Ta15MoSi8 (No. 44); DFT-PBEsol; density of electronic states g(E) within roughly 0.4 eV on either side of the Fermi level 0.616 states/eV per atom
MoN (P31c); r²SCAN+SOC; density of electronic states g(E) within roughly 0.4 eV on either side of the Fermi level 0.363 states/eV per atom